Calculated properties

Calculations on the neutral Co vacancy in PtCo2Nb (P4/mmm) (32 atoms/cell) with DFT-r2SCAN yield an electronic density of states near the Fermi level (within about 0.4 eV) of 0.482 states/eV per atom, a near-EF spin polarization of -21.50 %, a net spin magnetic moment per cell of 6.454 μ_B and a maximum local spin moment of 1.058 μ_B.
Calculations on HfAlC2 (P4/mmm) with optB88-vdW yield an electronic density of states near the Fermi level (within about 0.4 eV) of 0.533 states/eV per atom.
With HSE12s, we obtain for a neutral Rh antisite on the Ir site in PtRhIr2 (P4/mmm) (32 atoms/cell) an electronic density of states near the Fermi level (within about 0.4 eV) of 1.004 states/eV per atom.
With DFT-PBEsol, we obtain for Ni5Ge2 (Cccm) an electronic density of states near the Fermi level (within about 0.4 eV) of 0.711 states/eV per atom.